Simulation summary

According to r2SCAN meta-GGA, Na substituting for Ni in Ni2In3 in P-3m1 (1 in 12) has a length of lattice vector a of 4.408 Å, a unit cell dimension c of 5.379 Å, an avg. dopant–NN distance (11 neighbors) of 2.878 Å and a volumetric strain based on volume per atom of 2.889 %. According to r2SCAN+D3(BJ), a 2D sheet of monoclinic GeSSe in P2_1/c, no. 14 (1-layer-thick film) has an ionization energy of 6.2 eV. According to r2SCAN meta-GGA, a neutral Ge vacancy (VGe) (site 1 of 3) in orthorhombic La2Ir3ZnGe4 in C222, no. 21 (relative to the pure elements, supercell of 30 atoms) has a defect formation energy of 2.1 eV. At the HISS level, a (100) slab of orthorhombic ZrTiAs2Te2 in Imm2, no. 44 (5.4 Å thick) shows a calculated band gap of 0.0 eV. According to r2SCAN meta-GGA, a neutral N interstitial (N_i) in tetragonal CaMg4Ag2 in P4_2/mnm, no. 136 (28-atom supercell) has a largest host-atom relaxation distance of 0.378 Å. At the r2SCAN meta-GGA level, a (001) slab of monoclinic Ba3Si2As4 in C2/c, no. 15 (9.7 Å thick) shows an ionization energy of 3.8 eV. At the GGA-PBEsol level, Bi substituting for Sn (next to 2 Ag, 6 Cu and 4 Ni) in Ni4AgCu4Sn3 in Cm (1 in 9) shows a substitution energy E_sub of 1.1 eV. At the r2SCAN meta-GGA level, Ta replacing Ti (TaTi) in cubic Ti3AlC in Pm-3m, no. 221 (1 out of 24) shows a length of lattice vector a of 4.171 Å, an avg. dopant–NN distance (2 neighbors) of 2.140 Å and a volumetric strain based on volume per atom of 0.285 %. At the HSEsol level, a (001) slab of Ruddlesden-Popper strontium orthotitanate in I4/mmm, no. 139 (12.5 Å thick) shows an ionization energy of 5.1 eV. According to PET-OMat-S+D3(BJ) (machine-learned potential), a neutral Ge-on-Ga antisite in Sc2Ga2GeO8 in C2/m (26-atom cell, from the pure elements) has a defect formation energy of 1.9 eV. According to PBEsol+D3(BJ), a (100) slab of tetragonal Zn5S4Se in I-4m2, no. 119 (3.8 Å thick) (remark: doubtful: it includes the strain energy of another functional's geometry) has a surface energy of 0.7 J/m². At the r2SCAN meta-GGA level, monoclinic Tl4C2SeS5 in C2, no. 5 shows an average S nearest-neighbor distance of 1.709 Å and an average Se nearest-neighbor distance of 1.897 Å. At the PET-OMAD-S (machine-learned potential) level, Ga substituting for Si in Ag2ZnSiTe4 in I-42m (1 in 5) shows a substitution energy E_sub of -0.8 eV. According to r2SCAN+SOC, N replacing S (NS) (site 2 of 2) in monoclinic Ca2Y3S6 in C2/m, no. 12 (1 out of 18) (remark: doubtful: it includes the strain energy of another functional's geometry) has a substitution energy E_sub of 1.6 eV. According to mBJ, a neutral N vacancy (VN) in orthorhombic Ga3NAs2 in Pmm2, no. 25 (24-atom supercell) (remark: doubtful: the moment doesn't fit the electron count, so bands are partly filled on this k-mesh) has a total magnetization of the cell of 0.556 μ_B and a highest spin magnetic moment among all atomic sites of 0.060 μ_B. According to r2SCAN meta-GGA, a (100) slab of orthorhombic BaIr2In5 in Immm, no. 71 (10.9 Å thick) has a work function Φ of 3.8 eV. At the r2SCAN meta-GGA level, Sb replacing Te (SbTe) (site 2 of 3) in orthorhombic Zn3SeTe2 in Pmm2, no. 25 (1 out of 8) shows a substitution energy E_sub of 1.6 eV. At the HSE06 hybrid DFT level, tetragonal Ba2MgF6 in I4/mmm, no. 139 shows an average volume per atom of 15 A^3/atom. According to DFT-LDA, Zn replacing In (ZnIn) (site 4 of 6) in trigonal In3GaSe2S2 in P3m1, no. 156 (1 out of 18) (remark: doubtful: it includes the strain energy of another functional's geometry) has a substitution energy E_sub of 0.6 eV. At the r2SCAN-L level, a (010) slab of orthorhombic AgSn2Se3 in Immm, no. 71 (5.7 Å thick) (remark: doubtful) shows a D(E) averaged from about 0.2 eV below to about 0.2 eV above E_F of 0.442 states/eV per atom. At the r2SCAN+rVV10 level, a neutral O self-interstitial (O_i) in monoclinic La6CO5 in C2/m, no. 12 (relative to the pure elements, supercell of 36 atoms) (remark: doubtful: it includes the strain energy of another functional's geometry) shows a defect formation energy of -4.3 eV. At the GGA-PBEsol level, a (100) slab of tetragonal Rb2NaZrOF5 in I4mm, no. 107 (9.2 Å thick) shows a CBM depth below vacuum of 1.9 eV. At the HISS level, a neutral Sn vacancy (VSn) in orthorhombic PdCuSn4 in Fmmm, no. 69 (24-atom supercell) shows a D(E) averaged from about 0.4 eV below to about 0.4 eV above E_F of 0.338 states/eV per atom. According to HSE06 hybrid DFT, vanadium replacing As (3-fold site) in monoclinic As2Se3 (arsenic selenide) in C2/m, no. 12 (1 out of 12) (remark: doubtful: it includes the strain energy of another functional's geometry) has a substitution energy E_sub of -2.0 eV. As measured, VPt3 (phase not stated) has an ordered moment of 1 μB (for V, 1.7 K, atomically ordered). At the r2SCAN meta-GGA level, D022 VPt3 shows a D(E) averaged from about 0.4 eV below to about 0.4 eV above E_F of 0.853 states/eV per atom, a spin polarization around the Fermi energy of 36.77 % and a highest spin magnetic moment among all atomic sites of 1.350 μ_B. At the r2SCAN+D3(BJ) level, I replacing S (IS) (next to 3 Mo) in orthorhombic NbMo3S4Se4 in Pmm2, no. 25 (1 out of 16) shows a substitution energy E_sub of 1.1 eV. At the HSE12s level, a (110) slab of orthorhombic Ag2BiSbSe4 in Imma, no. 74 (14.3 Å thick) shows a CBM depth below vacuum of 3.8 eV. Experimentally, bulk YCuO2 (phase not stated) has an optical gap of 3.5 eV. According to HSE06 hybrid DFT, a (11-20) slab of 2H-YCuO2 (8.8 Å thick) has a calculated band gap of 3.3 eV. At the HISS level, a (100) slab of tetragonal Ni6SiS2 in I4mm, no. 107 (6.9 Å thick) (remark: doubtful: it includes the strain energy of another functional's geometry) shows a surface energy of 1.1 J/m². According to v2-sregTM, a neutral Ga-on-Sc antisite defect (GaSc) in cubic Sc3GaO in Pm-3m, no. 221 (40-atom supercell) has a D(E) averaged from about 0.4 eV below to about 0.4 eV above E_F of 0.630 states/eV per atom. According to DFT-LDA, a neutral Se-on-Co antisite in a sheet of CoPtSe4 (36-atom cell) (remark: doubtful) has a work function Φ of 5.5 eV. At the r2SCAN meta-GGA level, triclinic Pb2CdS2Se in P1, no. 1 shows a conduction-band effective mass of 0.26 m0.